Calculated properties

According to DD-r2SCANH with spin-orbit coupling, NaSrP (Pnma) has a lowest direct band-to-band transition energy minus band gap in DD-r2SCANH of 0.00 eV. According to DD-r2SCANH with spin-orbit coupling, Rb3TaSe4 (Pnma) has a lowest direct band-to-band transition energy minus band gap in DD-r2SCANH of 0.00 eV. According to DD-r2SCANH with spin-orbit coupling, WTeO₆ (R3̄) has a lowest direct band-to-band transition energy minus band gap in DD-r2SCANH of 0.45 eV. At the DD-r2SCANH with spin-orbit coupling level, TaMg₄Li₃O₈ (Cm) shows a lowest direct band-to-band transition energy minus band gap in DD-r2SCANH of 0.00 eV. At the DD-r2SCANH with spin-orbit coupling level, MgTeO₄ (Cmmm) shows a lowest direct band-to-band transition energy minus band gap in DD-r2SCANH of 0.00 eV. According to DD-r2SCANH with spin-orbit coupling, rosiaite-type lead metaantimonate has a lowest direct band-to-band transition energy minus band gap in DD-r2SCANH of 0.41 eV. At the DD-r2SCANH with spin-orbit coupling level, LaLi₂KF₆ (P4/mmm) shows a lowest direct band-to-band transition energy minus band gap in DD-r2SCANH of 0.02 eV. At the DD-r2SCANH with spin-orbit coupling level, Hg6(PF6)Te4F3 (R3) shows a lowest direct band-to-band transition energy minus band gap in DD-r2SCANH of 0.00 eV. According to DD-r2SCANH with spin-orbit coupling, rubidium tetrafluoroaurate (I4/mcm) has a lowest direct band-to-band transition energy minus band gap in DD-r2SCANH of 0.00 eV. According to DD-r2SCANH with spin-orbit coupling, CdK₄P₂ (R3̄m) has a lowest direct band-to-band transition energy minus band gap in DD-r2SCANH of 0.09 eV. According to DD-r2SCANH with spin-orbit coupling, TlScS2 (P63/mmc) has a lowest direct band-to-band transition energy minus band gap in DD-r2SCANH of 1.22 eV. At the DD-r2SCANH with spin-orbit coupling level, Zn₂RbAsTe (I4mm) shows a lowest direct band-to-band transition energy minus band gap in DD-r2SCANH of 0.05 eV. According to DD-r2SCANH, titanium dioxide (Pmmn) has a lowest direct band-to-band transition energy minus band gap in DD-r2SCANH of 0.04 eV. At the DD-r2SCANH with spin-orbit coupling level, LaTaF8 (P-42m) shows a lowest direct band-to-band transition energy minus band gap in DD-r2SCANH of 0.00 eV. At the DD-r2SCANH with spin-orbit coupling level, LaKTe₂ (R3̄m) shows a lowest direct band-to-band transition energy minus band gap in DD-r2SCANH of 0.66 eV. According to DD-r2SCANH with spin-orbit coupling, lead hydroxide (C2/c) has a lowest direct band-to-band transition energy minus band gap in DD-r2SCANH of 0.00 eV. At the DD-r2SCANH with spin-orbit coupling level, Ga₂MgN₂ (P6₃/mmc) shows a lowest direct band-to-band transition energy minus band gap in DD-r2SCANH of 0.21 eV. According to DD-r2SCANH with spin-orbit coupling, NaCsB₂Se₆ (P1) has a lowest direct band-to-band transition energy minus band gap in DD-r2SCANH of 0.00 eV. According to DD-r2SCANH with spin-orbit coupling, CsRbPb2Br6 (I-42m) has a lowest direct band-to-band transition energy minus band gap in DD-r2SCANH of 0.00 eV. At the DD-r2SCANH with spin-orbit coupling level, In₅Cu₂Li₃O₁₀ (R3̄m) shows a lowest direct band-to-band transition energy minus band gap in DD-r2SCANH of 1.08 eV. According to DD-r2SCANH with spin-orbit coupling, YCuS2 (P3m1) has a lowest direct band-to-band transition energy minus band gap in DD-r2SCANH of 0.71 eV. According to DD-r2SCANH with spin-orbit coupling, TaTiLaO₆ (P321) has a lowest direct band-to-band transition energy minus band gap in DD-r2SCANH of 0.00 eV. At the DD-r2SCANH with spin-orbit coupling level, AlLi₂NaAs₂ (I4̄2d) shows a lowest direct band-to-band transition energy minus band gap in DD-r2SCANH of 0.00 eV. According to DD-r2SCANH with spin-orbit coupling, UAl₂O₆ (C2/m) has a lowest direct band-to-band transition energy minus band gap in DD-r2SCANH of 0.19 eV.